Calculated properties

Q: What does DFT (PBEsol) give for the band of the Mo-C stretch of CH2 bonded to C and Mo (one mode per cell) at the reacting site after the step O-MoCl4* + AlEt3 → O-MoEtCl3* + AlEt2Cl (earlier: MoCl5 binds at O-H and loses Cl as HCl) on OH-terminated α-cristobalite SiO2(101) with 4.9 single Si-OH groups per nm² (lateral cell size 1.6 nm²) (remark: another conformer than in r2SCAN+rVV10; the product may have lower forms)?
A: The ⟨d⟩ of the stretching bonds is 2.095 Å.

Task: estimate the rev-vdW-DF2 result for the band of the antisymmetric Hf-O stretch of OH bonded to two Hf (the higher in wavenumber of 2 such; one mode per cell) at the reacting site after the step O-HfCl3* + H2O → O-HfCl2(OH)* + HCl (earlier: HfCl4 binds at O-H and loses Cl as HCl) on amorphous HfO2 with 6.7 OH/nm² (lateral cell size 1.2 nm²) (remark: one small patch, and a learned potential made the glass; the product may have lower forms).
Answer: ⟨d⟩ of the stretching bonds 2.086 Å

Task: estimate the DFT (PBEsol) result for the band of the antisymmetric N-H stretch of hydrogen-bonded NH2 bonded to Si (one mode per cell) at the reacting site after the step N-H* + RuCp2 → N-Ru(C5H5)* + CpH on β-Si3N4(0001) (NH2: 6.0 nm⁻², NH: 6.0 nm⁻²) (lateral cell size 1.5 nm²) (remark: the product may have lower forms).
Answer: ⟨d⟩ of the stretching bonds 1.025 Å